First-principles data

With r2SCAN meta-GGA, we obtain for oxygen vacancy with incorporated nitrogen near the interface between amorphous SiO2 and the amorphous InGaZnO4 beneath it (2.2 Å from interface 1 on the amorphous InGaZnO4 side) (remark: one site in one model; a lower structure may be missing; the passivant doesn't stay bonded at the defect; includes a wider rearrangement of the stack; an unsure charge correction; not checked against measurements) a detachment energy of nitrogen as a free atom when the Fermi level lies at the valence band edge of amorphous InGaZnO4 of 5.00 eV and an E_b(N) at E_F = midgap of a-InGaZnO4 (vs. free N atom, E_b > 0 means bound) of 2.74 eV.
Calculations on oxygen vacancy with incorporated nitrogen near the interface between amorphous Al2O3 and the amorphous InGa3Zn2O8 beneath it (4.9 Å from interface 1 on the amorphous InGa3Zn2O8 side) with HSE06 hybrid DFT (remark: one site in one model; a lower structure may be missing; the defect moves or rebonds away from this site; a nearby site is lower; a lower state of another sort isn't counted; includes a wider rearrangement of the stack; its depth differs with its charge; not checked against measurements) yield a detachment energy of nitrogen as a free atom when the Fermi level lies at the valence band edge of amorphous InGa3Zn2O8 of 6.06 eV.